DFT results

formula, theory, remark, thermochemical threshold energy at 0 K [eV]
gas-phase dissociative ionization e⁻ + IrCp(NH3) → IrCp + NH3⁺ + 2 e⁻, PBE0-D3(BJ)//ωB97X-D3(BJ), not checked against measurements, 11.62
the gas-phase dissociative ionization e⁻ + ZnClI → ZnI⁺ + Cl + 2 e⁻, r2SCAN-D4//ωB97X-D3(BJ), not checked against measurements, 12.79